Calculated properties

Crystal; Symmetry; Functional; Result
AgPtPS2; Cmc21; r²SCAN; bulk modulus B 110 GPa
silver indium antimonide (Ag6InSb); P-6m2; r²SCAN; "unscreened Drude plasma frequency ħω_p 5.55 eV; lowest of the three principal unscreened plasma energies 5.40 eV; lowest plasmon energy 10.44 eV; localized surface plasmon resonance quality factor −ε_1/ε_2 at 633 nm 1.2; solar-weighted absorptance of an optically thick sample 27 %; luminous transmittance of a 10 nm thick film 29 %"
Li3Pd4Ge; I4/mmm; r²SCAN; "intraband plasma frequency 5.34 eV; Fermi velocity v_F (rms) 7.12 ×10⁵ m/s; product of resistivity and mean free path 14.3 ×10⁻¹⁶ Ω m²; lowest plasma frequency ω_p 5.26 eV; maximum plasma energy ħω_p 5.50 eV; resistivity–mean free path product along the best axis 13.4 ×10⁻¹⁶ Ω m²"
calcium nickel germanide (Ca2Ni3Ge); P63/mmc; r²SCAN; computed band gap 0.00 eV
Sr-La-Ni compound SrLa3Ni8; R3m; r²SCAN; "CIELAB lightness L* 78; CIELAB a* 1; CIE b* -3; C*_ab 3"
PaPuN2Se; I4mm; r²SCAN; "Pa–N nearest-neighbor distance 2.20 Å; Pu–N nearest-neighbor distance 2.34 Å; Pu–Se nearest-neighbor distance 3.33 Å"
Sr-Pd-Ga compound SrPdGa3; Cmcm; r²SCAN; "unscreened Drude plasma frequency ħω_p 4.11 eV; lowest of the three principal unscreened plasma energies 3.66 eV; lowest plasmon energy 12.49 eV; localized surface plasmon resonance quality factor −ε_1/ε_2 at 633 nm 0.44; solar-weighted absorptance of an optically thick sample 38 %; luminous transmittance of a 10 nm thick film 27 %"
C8H7Co2O6P; Cc; r2SCAN+rVV10; "K/G 1.97; v_l 4.35 km/s; shear sound velocity 2.39 km/s; Debye velocity 2.67 km/s; Debye temperature 374 K; minimum lattice thermal conductivity 1.1 W/(m·K)"